Si(100)-(2×1), with one Cl on each dimer atom, etch step (*Si)SiCl3 → *SiCl + SiCl2(g) (SiCl2 leaving; once the site has reacted with 2 Cl2), 1.18 nm² cell
functional: transition-state theory on HSE06-D3(BJ)//r²SCAN+rVV10
remark: r2SCAN+rVV10 missed its lab check on barriers; includes the strain of a crowded layer
log10 of the first-order rate constant k (s⁻¹) for crossing the barrier at 25 °C: -2.1
log10 of the first-order rate constant k (s⁻¹) for crossing the barrier at 250 °C: 4.4
log10 of the first-order rate constant k (s⁻¹) for crossing the barrier at 600 °C: 7.8

α-cristobalite SiO2(101) with 4.9 single Si-OH groups per nm², etch step (*O)2(*S)SiF + HF(g) + H2O(g) → (*O)(*S)SiF2 + *OH + H2O(g) (HF breaking the Si-O back bond, with H2O as the proton's relay; S in place of one of the site's O neighbours), 1.63 nm² cell
functional: transition-state theory on r²SCAN+rVV10
remark: this method missed its lab check on barriers; the products lie above the transition state
log10 k (k in s⁻¹) at 25 °C, starting from the adsorbed state: -7.9
log10 k (k in s⁻¹) at 250 °C, starting from the adsorbed state: 0.4
log10 k (k in s⁻¹) at 600 °C, starting from the adsorbed state: 4.8

Si0.5Ge0.5(100)(2×1) with one F per dimer atom, etch step (*Ge)2GeF2 → the surface without it + GeF2(g) (GeF2 leaving; once the site has reacted with 1 F2), 1.22 nm² cell
functional: transition-state theory on rev-vdW-DF2//r²SCAN+rVV10
remark: r2SCAN+rVV10 missed its lab check on barriers; one random arrangement of the alloy; the products lie above the transition state
log10 of the first-order rate constant k (s⁻¹) for crossing the barrier at 25 °C: -0.6
log10 of the first-order rate constant k (s⁻¹) for crossing the barrier at 250 °C: 5.8
log10 of the first-order rate constant k (s⁻¹) for crossing the barrier at 600 °C: 9.2